First-principles data

HfZr₂N₃ in P3̄m1, (101̄0) slab, film thickness 11.2 Å | PET-OMAD-S (machine-learned potential) | surface energy γ 2.8 J/m²
dhcp Al, (0001) slab, film thickness 11.8 Å | SCAN | surface energy γ 0.9 J/m²; vs observed: Al (Fm-3m): mean surface energy 1.08 J/m² (solid at melting point)
Pb₃STe₂ in P3̄m1, (101̄0) slab, film thickness 15.6 Å | PET-MAD-S 1.6 (machine-learned potential) | surface energy γ 0.3 J/m²
AgNiIn in I4mm, (100) surface, 4.7 Å film | RPBE | surface energy γ 0.9 J/m²
Ta2NbN3 in Imm2, (010) surface, 9.0 Å film | r2SCAN (remark: doubtful: it includes the strain energy of another functional's geometry) | surface energy γ 3.3 J/m²
zinc-blende HgSe in F4̄3m, (110) slab, film thickness 10.9 Å | PET-MAD-S 1.6+D3(BJ) (machine-learned potential) | surface energy γ 0.3 J/m²
Pt₃Ge in C2/m, (010) slab, film thickness 11.7 Å | LDA (remark: doubtful: it includes the strain energy of another functional's geometry) | surface energy γ 2.2 J/m²
L11 CoPt in R-3m, (11-20) surface, 6.7 Å film | PBEsol | surface energy γ 2.4 J/m²
Co in Fm3̄m, (111) slab, film thickness 18.0 Å | EAM (force field) | surface energy γ 2.3 J/m²; vs observed: Co (Fm-3m): mean surface energy 2.282 J/m² (high temperature, near melting point)
Zn₃SO₂ in Cmc2₁, (110) slab, film thickness 15.3 Å | MACE-MPA-0 (machine-learned potential) | surface energy γ 0.5 J/m²
PdNiSi₂ in Pmn2₁, (010) slab, film thickness 10.7 Å | PBEsol | surface energy γ 1.9 J/m²
rutile VO2 in P42/mnm, (100) surface, 6.8 Å film | PBE (remark: doubtful: it includes the strain energy of another functional's geometry) | surface energy γ 0.5 J/m²